Simulation summary

With HSE06, we obtain for ZrTiInN (P6$_{3}$mc, #186) (temperature: 300) (remark: without scattering by electrons; metallic, and in good metals electrons carry most of the heat; the lattice part leaves out scattering by electrons, so may be too high) a κ$_{L}$ along the highest-κ$_{L}$ direction (BTE, HSE06, 300 K) of 22.53 W/(m·K), an isotopically pure mean κ$_{L}$ at 300 K (HSE06, BTE) of 18.42 W/(m·K), an a-axis lattice thermal conductivity at 300 K (BTE, HSE06) of 22.53 W/(m·K), a κ$_{ph}$,b (300 K, HSE06 BTE) of 22.53 W/(m·K) and a lattice thermal conductivity along the c axis at 300 K (BTE, HSE06) of 6.58 W/(m·K).